harmonic transition-state theory on RPBE//rev-vdW-DF2 run on the reaction CHCHCHC* → CCHCHC* + H* on Si-terminated NbSi2(10-12) finished: lg(k_fwd/s⁻¹) at 200 °C = 4.7, lg(k_fwd/s⁻¹) at 300 °C = 6.2, lg(k_fwd/s⁻¹) at 400 °C = 7.2, log10 of the reverse rate constant in s⁻¹ at 300 °C, per site at unit coverages = 7.2
harmonic transition-state theory on rev-vdW-DF2 run on reaction Co(tmeda)Cl2* + H* → Co(tmeda)Cl* + HCl* on Co/Si-terminated CoSi(100), tmeda: tetramethylethylenediamine (remark: this method missed its lab check on barriers; the barrier may be far too high, as the path may not begin at the reactant's lowest pose; probably too high; only an estimate, as no saddle converged) finished: log10 of the forward rate constant in site⁻¹ s⁻¹ at 200 °C and unit coverages = -0.9, log10 of the forward rate constant in site⁻¹ s⁻¹ at 300 °C and unit coverages = 2.0, log10 of the forward rate constant in site⁻¹ s⁻¹ at 400 °C and unit coverages = 4.0, log10 of the reverse rate constant in s⁻¹ at 300 °C, per site at unit coverages = 11.0
harmonic transition-state theory on rev-vdW-DF2 run on ring-opening reaction of cyclo[CCCHCHCHCH]* to adsorbed CCHCHCHCHC over Rh(111) (remark: this method missed its lab check on barriers; the barrier may be too low, as DFT didn't follow the whole path) finished: lg(k_fwd/s⁻¹) at 200 °C = 5.6, lg(k_fwd/s⁻¹) at 300 °C = 6.9, lg(k_fwd/s⁻¹) at 400 °C = 7.9, log10 of the reverse rate coefficient in s⁻¹ at 300 °C = 2.7
harmonic transition-state theory on rev-vdW-DF2 run on reaction Mo((CH3)3CN)2(N(CH3)2)(NH)* → Mo((CH3)3CN)2(HN(CH3)2)N* on Mo/N-terminated β-Mo2N(001) (remark: this method missed its lab check on barriers; the program warned about an electronic state; a much lower path may exist) finished: lg(k_fwd/s⁻¹) at 200 °C = -7.9, lg(k_fwd/s⁻¹) at 300 °C = -4.1, lg(k_fwd/s⁻¹) at 400 °C = -1.4, log10 of the reverse rate coefficient in s⁻¹ at 300 °C = 7.2
harmonic transition-state theory on optB88-vdW//rev-vdW-DF2 run on the reaction (Cp)* → cyclo[CCHCHCHCH]* + H* on Mo(111) (remark: the same calculation in rev-vdW-DF2 missed its lab check on barriers) finished: lg(k_fwd/s⁻¹) at 200 °C = 3.1, lg(k_fwd/s⁻¹) at 300 °C = 4.8, lg(k_fwd/s⁻¹) at 400 °C = 5.9, log10 of the reverse rate constant in s⁻¹ at 300 °C, per site at unit coverages = 3.8
harmonic transition-state theory on rev-vdW-DF2 run on reaction Ru(acac)* + H* → Ru* + Hacac* on Ru(0001), Hacac: acetylacetone (enol), acac: acetylacetonate (remark: this method missed its lab check on barriers) finished: log10 of the forward rate constant in site⁻¹ s⁻¹ at 200 °C and unit coverages = -4.3, log10 of the forward rate constant in site⁻¹ s⁻¹ at 300 °C and unit coverages = -1.2, log10 of the forward rate constant in site⁻¹ s⁻¹ at 400 °C and unit coverages = 1.0, log10 of the reverse rate constant in s⁻¹ at 300 °C, per site at unit coverages = 4.4
harmonic transition-state theory on optB88-vdW//rev-vdW-DF2 run on reaction Ti(N(CH3)2)CpN* + H* → TiCpN* + HN(CH3)2* on N/Ti-terminated TiN(100) (remark: the same calculation in rev-vdW-DF2 missed its lab check on barriers; the saddle is only one stage's, and another may be higher; DFT didn't follow the whole path) finished: log10 of the forward rate constant in site⁻¹ s⁻¹ at 200 °C and unit coverages = -2.2, log10 of the forward rate constant in site⁻¹ s⁻¹ at 300 °C and unit coverages = 0.8, log10 of the forward rate constant in site⁻¹ s⁻¹ at 400 °C and unit coverages = 2.9
harmonic transition-state theory on optB88-vdW//rev-vdW-DF2 run on decomposition of surface-bound SiH2Cl2 to surface-bound SiHCl2 and hydrogen adatom on Cu(111) (remark: the same calculation in rev-vdW-DF2 missed its lab check on barriers) finished: lg(k_fwd/s⁻¹) at 200 °C = 13.0, lg(k_fwd/s⁻¹) at 300 °C = 13.0, lg(k_fwd/s⁻¹) at 400 °C = 13.1, log10 of the reverse rate constant in s⁻¹ at 300 °C, per site at unit coverages = 9.2, log10 of the reactive uptake coefficient per gas-surface collision at T = 300 °C = -0.4
harmonic transition-state theory on rev-vdW-DF2 run on reaction Al(dmap)(CH3)2* → Al(CH3)2* + dmap* on Al/Ni-terminated NiAl(110), dmap: 1-dimethylamino-2-propoxide (remark: this method missed its lab check on barriers; DFT didn't follow the whole path) finished: lg(k_fwd/s⁻¹) at 200 °C = 0.7, lg(k_fwd/s⁻¹) at 300 °C = 3.0, lg(k_fwd/s⁻¹) at 400 °C = 4.7, log10 of the reverse rate constant in s⁻¹ at 300 °C, per site at unit coverages = 4.9, log10 of the reactive uptake coefficient per gas-surface collision at T = 300 °C = -3.3
harmonic transition-state theory on rev-vdW-DF2 run on surface step SiH2OC(CH3)(CHC(CH3)(O))* → SiHOC(CH3)(CHC(CH3)(O))* + H* on the Ni/Si-terminated NiSi(111) surface (remark: this method missed its lab check on barriers; the barrier may be too low, as DFT didn't follow the whole path) finished: lg(k_fwd/s⁻¹) at 200 °C = 8.2, lg(k_fwd/s⁻¹) at 300 °C = 9.0, lg(k_fwd/s⁻¹) at 400 °C = 9.6, log10 of the reverse rate constant in s⁻¹ at 300 °C, per site at unit coverages = 5.4
harmonic transition-state theory on RPBE//rev-vdW-DF2 run on Al(CH3CH(CH2)CH3)F* → AlF* + CH3CH(CH2)CH3* on the Al/Rh-terminated RhAl(110) surface finished: lg(k_fwd/s⁻¹) at 200 °C = 4.1, lg(k_fwd/s⁻¹) at 300 °C = 5.6, lg(k_fwd/s⁻¹) at 400 °C = 6.6, log10 of the reverse rate constant in s⁻¹ at 300 °C, per site at unit coverages = 7.4
harmonic transition-state theory on optB88-vdW//rev-vdW-DF2 run on Ir–F bond scission in IrF* to give Ir* and F* on O-modified Ir(111) (7.8 O adatoms per nm²), periodic surface cell of 1.03 square nanometres (remark: the same calculation in rev-vdW-DF2 missed its lab check on clean surfaces' barriers; the barrier may be too high, as the path starts above the reactants' lowest state) finished: lg(k_fwd/s⁻¹) at 200 °C = 3.0, lg(k_fwd/s⁻¹) at 300 °C = 4.7, lg(k_fwd/s⁻¹) at 400 °C = 5.8, log10 of the reverse rate constant in s⁻¹ at 300 °C, per site at unit coverages = 6.2
harmonic transition-state theory on rev-vdW-DF2 run on PO dissociation step (PO* → O* + P*) on PtSi(011) with Si termination in the b < a < c setting (remark: this method missed its lab check on barriers) finished: lg(k_fwd/s⁻¹) at 200 °C = 2.5, lg(k_fwd/s⁻¹) at 300 °C = 4.4, lg(k_fwd/s⁻¹) at 400 °C = 5.7
harmonic transition-state theory on RPBE//rev-vdW-DF2 run on decomposition of adsorbed cyclo[CH(SiI)CHCHCHCH] to surface-bound cyclopentadienyl and SiI on the silicon-terminated (10-11) face of hexagonal MoSi2 (remark: the surface itself rearranges) finished: lg(k_fwd/s⁻¹) at 200 °C = 3.7, lg(k_fwd/s⁻¹) at 300 °C = 5.4, lg(k_fwd/s⁻¹) at 400 °C = 6.6, log10 of the reverse rate constant in s⁻¹ at 300 °C, per site at unit coverages = 5.4
harmonic transition-state theory on r2SCAN+rVV10//rev-vdW-DF2 run on formation of SiH3SiH2* and HBr* from Si2H6* and Br* on the Si-terminated (021) surface of C49-TiSi2 (lattice constants a < c < b) (remark: the same calculation in rev-vdW-DF2 missed its lab check on barriers; probably too high; only an estimate, as no saddle converged) finished: log10 of the forward rate constant in site⁻¹ s⁻¹ at 200 °C and unit coverages = 6.8, log10 of the forward rate constant in site⁻¹ s⁻¹ at 300 °C and unit coverages = 7.8, log10 of the forward rate constant in site⁻¹ s⁻¹ at 400 °C and unit coverages = 8.5, log10 of the reverse rate constant in s⁻¹ at 300 °C, per site at unit coverages = 13.1
harmonic transition-state theory on rev-vdW-DF2 run on N(CH3)2 ligand loss, Al(N(CH3)2)F2* → AlF2* + N(CH3)2*, on the Al/Co-terminated (110) face of CoAl (remark: this method missed its lab check on barriers) finished: lg(k_fwd/s⁻¹) at 200 °C = 6.0, lg(k_fwd/s⁻¹) at 300 °C = 7.2, lg(k_fwd/s⁻¹) at 400 °C = 8.0, log10 of the reverse rate constant in s⁻¹ at 300 °C, per site at unit coverages = 8.5, log10 of the reactive uptake coefficient per gas-surface collision at T = 300 °C = 0.0
harmonic transition-state theory on optB88-vdW//rev-vdW-DF2 run on surface reaction C2H5(ads) + O(ads) → C2H4(ads) + OH(ads) on Co(0001) (remark: the same calculation in rev-vdW-DF2 missed its lab check on barriers) finished: log10 of the forward rate constant in site⁻¹ s⁻¹ at 200 °C and unit coverages = 3.7, log10 of the forward rate constant in site⁻¹ s⁻¹ at 300 °C and unit coverages = 5.3, log10 of the forward rate constant in site⁻¹ s⁻¹ at 400 °C and unit coverages = 6.5, log10 of the reverse rate constant in s⁻¹ at 300 °C, per site at unit coverages = 5.0
harmonic transition-state theory on optB88-vdW//rev-vdW-DF2 run on reaction of adsorbed TiF4 with adsorbed AlI2 to give adsorbed AlFI2 and adsorbed TiF3 on Al-terminated γ-TiAl(110) (remark: the same calculation in rev-vdW-DF2 missed its lab check on barriers) finished: log10 of the forward rate constant in site⁻¹ s⁻¹ at 200 °C and unit coverages = 6.8, log10 of the forward rate constant in site⁻¹ s⁻¹ at 300 °C and unit coverages = 7.9, log10 of the forward rate constant in site⁻¹ s⁻¹ at 400 °C and unit coverages = 8.7, log10 of the reverse rate constant in s⁻¹ at 300 °C, per site at unit coverages = 12.2
harmonic transition-state theory on optB88-vdW//rev-vdW-DF2 run on *Ta(C2H5)F4 → *TaF4 + *C2H5 on the Al-terminated (110) facet of Al3Ta (remark: the same calculation in rev-vdW-DF2 missed its lab check on barriers; the saddle has no imaginary mode on a rigid slab; the saddle is mainly another motion than the bond's breaking) finished: lg(k_fwd/s⁻¹) at 200 °C = 8.5, lg(k_fwd/s⁻¹) at 300 °C = 9.3, lg(k_fwd/s⁻¹) at 400 °C = 9.8, log10 of the reverse rate constant in s⁻¹ at 300 °C, per site at unit coverages = 7.1
harmonic transition-state theory on optB88-vdW//rev-vdW-DF2 run on *CH3CNCH2 → *CH2CNCH2 + *H on theta-CuAl2(001) (Al-terminated) (remark: the same calculation in rev-vdW-DF2 missed its lab check on barriers) finished: lg(k_fwd/s⁻¹) at 200 °C = 2.9, lg(k_fwd/s⁻¹) at 300 °C = 4.5, lg(k_fwd/s⁻¹) at 400 °C = 5.7
harmonic transition-state theory on rev-vdW-DF2 run on the reaction W(CH3C(CH2)(CH3)N)* → W* + CH3C(CH2)(CH3)N* on W(110) (remark: this method missed its lab check on barriers; the saddle is mainly another motion than the bond's breaking) finished: lg(k_fwd/s⁻¹) at 200 °C = 11.0, lg(k_fwd/s⁻¹) at 300 °C = 11.3, lg(k_fwd/s⁻¹) at 400 °C = 11.5, log10 of the reverse rate constant in s⁻¹ at 300 °C, per site at unit coverages = 9.0
harmonic transition-state theory on optB88-vdW//rev-vdW-DF2 run on reaction Ta(N(CH3)2)3(NH2)* → Ta(N(CH3)2)3(NH)* + H* on N-terminated ε-TaN(10-11) (remark: the same calculation in rev-vdW-DF2 missed its lab check on barriers) finished: lg(k_fwd/s⁻¹) at 200 °C = 5.4, lg(k_fwd/s⁻¹) at 300 °C = 6.8, lg(k_fwd/s⁻¹) at 400 °C = 7.8, log10 of the reverse rate constant in s⁻¹ at 300 °C, per site at unit coverages = -6.7
harmonic transition-state theory on rev-vdW-DF2 run on the reaction H2* → 2 H* on Si-terminated CoSi2(111) precovered with 16.1 Si per nm², 1.12 nm² cell (remark: this method missed its lab check on clean surfaces' barriers) finished: lg(k_fwd/s⁻¹) at 200 °C = 2.2, lg(k_fwd/s⁻¹) at 300 °C = 3.4, lg(k_fwd/s⁻¹) at 400 °C = 4.2, log10 of the reverse rate constant in s⁻¹ at 300 °C, per site at unit coverages = 0.9, log10 of the reactive uptake coefficient per gas-surface collision at T = 300 °C = -7.8
harmonic transition-state theory on optB88-vdW//rev-vdW-DF2 run on SiHF2(a) → SiF2(a) + H(a) on the Si-terminated (110) face of Mo3Si (remark: the same calculation in rev-vdW-DF2 missed its lab check on barriers) finished: lg(k_fwd/s⁻¹) at 200 °C = 9.4, lg(k_fwd/s⁻¹) at 300 °C = 10.0, lg(k_fwd/s⁻¹) at 400 °C = 10.5, log10 of the reverse rate constant in s⁻¹ at 300 °C, per site at unit coverages = 12.9
harmonic transition-state theory on rev-vdW-DF2 run on surface reaction AlH2(CH3CH(CH3)O)(ads) → AlH2(ads) + CH3CH(CH3)O(ads) on Al3Ti(110) with Al termination (remark: this method missed its lab check on barriers) finished: lg(k_fwd/s⁻¹) at 200 °C = 8.1, lg(k_fwd/s⁻¹) at 300 °C = 8.9, lg(k_fwd/s⁻¹) at 400 °C = 9.4, log10 of the reverse rate constant in s⁻¹ at 300 °C, per site at unit coverages = 12.0, log10 of the reactive uptake coefficient per gas-surface collision at T = 300 °C = 0.0
harmonic transition-state theory on rev-vdW-DF2 run on CH2C(CH)NC(CH3)NC(CH2)CH2 dissociation into CH2C(CH2)NC(CH3)NCCH2 and CH on the Ni-terminated (100) surface of δ-Ni2Si (lattice axes b < a < c) (remark: this method missed its lab check on barriers) finished: lg(k_fwd/s⁻¹) at 200 °C = -1.3, lg(k_fwd/s⁻¹) at 300 °C = 1.3, lg(k_fwd/s⁻¹) at 400 °C = 3.1, log10 of the reverse rate constant in s⁻¹ at 300 °C, per site at unit coverages = 7.6